Computed values

Compound	Space group	System	Functional	Remark	Result
β-Si3N4	P63/m	Si on N's site next to a vacancy of N, charge -1, spin 1/2, on the N site with 3 Si at a mean 1.74 Å and the N site with 3 Si at a mean 1.74 Å, about C1 symmetry, nucleus: Si with 3 N at 1.75 to 1.77 Å, with the most spin	DD-PBE0 on HSE06 geometries	this charge is never the stable one	integrated spin magnetization in the atom's Voronoi volume 0.380 electrons
Hf(NEtMe)4 adsorbed on Si(100)-(2×1), with one Cl on each dimer atom	-	adsorbed as the whole molecule, 0.42 per square nanometre	RPBE-D3//r2SCAN+rVV10	not checked against measurements; the gap nearly closes, so it's sensitive to the cell and method	ΔE$_{ads}$ (negative means binding) -0.60 eV
4H-SiC	-	H$_\text{i}$–B$_\text{Si}$ center, 4H polytype, charge -1, spin 1/2, on the hexagonal site of Si, about C3v symmetry, nucleus: C with 1 H at 1.09 Å and 3 Si at 1.85 Å, 2.8 Å from the atom with the most spin	HSE06	-	A$_{iso}$(¹³C) 29.4 MHz; b(¹³C) (where A∥ = a + 2b) 3.35 MHz; integrated spin magnetization in the atom's Voronoi volume 0.027 electrons; s-orbital spin population in the atom's PAW sphere 0.004 electrons; atomic p spin population ρ$_p$ (PAW sphere) 0.018 electrons
hexagonal CdS	-	Ag$_\text{Cd}$	DD-RSH-CAM	-	distance between Ag and its nearest neighbor S in the +1 charge state 2.41 Å; displacement of Ag from the lattice site in charge state +1 0.82 Å; distance between Ag and its nearest neighbor S in the 0 charge state 2.47 Å; displacement of Ag from the lattice site in charge state 0 0.02 Å; distance between Ag and its nearest neighbor S in the -1 charge state 2.56 Å; displacement of Ag from the lattice site in charge state -1 0.05 Å
nitrided 4H-SiC/SiO$_2$ stack with (0001) and (000-1) interfaces	-	O atom (bonded to 2 Si at 1.63 to 1.64 Å with an angle of 115°; 5.7 Å into the amorphous SiO2 from the interface at the C face (000-1) of 4H-SiC) in a stack	HSE06	one small model of the interface	ground-state intrinsic atomic orbital (IAO) charge on the oxygen atom -0.93 e
GeSi$_3$	No. 115	K$_\text{i}$, chemically ordered alloy	HSE06	a lower state may be missing; this method missed its lab check	most positive stable charge 1 e; q$_{min}$ (lowest stable charge state) 0.00 e
Ru2Si	Pnma	O on Si's site	RPBE	not checked against measurements	formation energy above that of the most favorable O site, at the Ru-rich extreme where the formation energy of a native defect falls to zero 0.48 eV; formation energy above that of the most favorable O site, at the Si-rich extreme where the formation energy of a native defect falls to zero 2.02 eV; relative formation energy of O (most stable site = 0) at chemical potentials midway between the two limits 1.13 eV
one H2S molecule on free-standing monolayer h-BN with a triangular nine-atom hole (six B and three N) whose 9 rim atoms each carry one H	-	-	r2SCAN+rVV10	r2SCAN+rVV10 missed its lab check on the few such cases measured; only a gas that has settled in a well meets a barrier	energy of the penetration transition state with respect to the free gas -0.008 eV
a free-standing (101) film of 4 cation layers cut from polar orthorhombic (Pca21) ZrO2	-	polar axis c, bare	r2SCAN on r2SCAN+rVV10 geometries	not checked against measurements; includes the effect of the field from its faces' net charge	slab energy in excess of the bulk crystal divided by the total area of both surfaces 1.741 J/m^2; energy with respect to the bulk monoclinic (P21/c) phase 1057.5 meV per cation
clean Si(001)-(2×1)	-	reaction Sn (second layer) + Si (top layer) → Sn (top layer) + Si (second layer) (direct exchange between the top two layers; the two bonded atoms swap places directly, with no adatom or vacancy to help), lateral cell area of 2.36 nm²	transition-state theory on r2SCAN+rVV10	not checked against measurements; a bare dimer is flat rather than buckled in some state	log10 of the rate coefficient for crossing the barrier, in s⁻¹, at 400 °C 5.0; log10 of the rate coefficient for crossing the barrier, in s⁻¹, at 600 °C 7.0; log10 of the rate coefficient for crossing the barrier, in s⁻¹, at 800 °C 8.2; log10 of the rate coefficient for crossing the barrier, in s⁻¹, at 1000 °C 9.0
α-Ga$_2$O$_3$	No. 167	N$_\text{i}$	r²SCAN	-	distance between N and its nearest neighbor O in the +5 charge state 1.27 Å; distance between N and its nearest neighbor O in the +3 charge state 1.43 Å; distance between N and its nearest neighbor O in the +1 charge state 1.28 Å; distance between N and its nearest neighbor O in the 0 charge state 1.33 Å; distance between N and its nearest neighbor O in the -1 charge state 1.43 Å
Ta at the coincidence interface of Mo(110) with Ta-terminated WC-type TaN(0001)	-	one solute atom per 1.05 nm², matched at 15:14 surface cells, rotated by 0.4°, TaN strained by 1.4% and -0.7%	r²SCAN	this method missed its lab check; an idealized interface, with no sites tried inside the TaN; the host has moments that may be an artifact	change in ideal work of separation per segregant atom, Rice-Wang thermodynamic model, segregant on the Mo fracture surface (negative if embrittling) -0.05 eV; change in work of separation per area for cleavage that leaves the solute on molybdenum -0.01 J/m^2
RhCl* ⟶ Rh* + Cl* at the Si-terminated RhSi(011) surface (MnP structure, lattice constants b < a < c)	-	-	harmonic transition-state theory on r2SCAN+rVV10//rev-vdW-DF2	the same calculation in rev-vdW-DF2 missed its lab check on barriers	log10(k$_f$/s⁻¹) at 200 °C 8.9; log10(k$_f$/s⁻¹) at 300 °C 9.5; log10(k$_f$/s⁻¹) at 400 °C 10.0; log10 of the reverse rate coefficient in s⁻¹ per surface site at 300 °C, for unit coverages of the reacting species 10.2
bixbyite In2O3	Ia-3	Si on In's site next to a vacancy of O, in its lowest form at each charge	DD-r2SCAN	not checked against measurements	relaxation volume in charge state +3 with the Fermi level at the valence band maximum -3.5 Å^3; relaxation volume for q = +3, E$_F$ at the CBM 13.6 Å^3; biaxial strain coefficient of the defect formation energy ((001) plane, tensile positive), lowest value over all orientations, charge state +3, Fermi energy at the valence-band edge 5 meV/%; maximum dE_f/dε over defect orientations for biaxial tensile strain in the (001) plane, q = +3, E$_F$ at the VBM 69 meV/%; strain derivative of the defect formation energy for uniaxial stress along [110] (tensile strain positive), charge state +3, E$_F$ at the VBM, minimum over defect orientations -54 meV/%; formation energy change per unit tensile strain under [110] uniaxial stress, highest value over orientations, q = +3, E$_F$ at the valence band maximum 91 meV/%
Bi-doped, O-deficient tetragonal HfO$_2$ (P42/nmc) with Bi on 12.5% of cation sites and compensating vacancies on 3.12% of O sites	-	zero stress, one Hf$_{28}$Bi$_4$O$_{62}$ special quasirandom structure (SQS)	LDA	not checked against measurements; the tetragonal cell is distorted, and is tetragonal only on average	direction-averaged optical permittivity 5.45
5-layer stack of WS2 in AbA CaC AbA BcB CbC stacking	-	stacking listed bottom to top, anions in uppercase	rev-vdW-DF2	not checked against measurements	site-averaged electrostatic potential difference φ_2 − φ_1 (layers indexed bottom to top) 68.5 mV; site-averaged electrostatic potential difference φ_3 − φ_2 (layers indexed bottom to top) -60.7 mV; site-averaged electrostatic potential difference φ_4 − φ_3 (layers indexed bottom to top) -61.3 mV; site-averaged electrostatic potential difference φ_5 − φ_4 (layers indexed bottom to top) -8.9 mV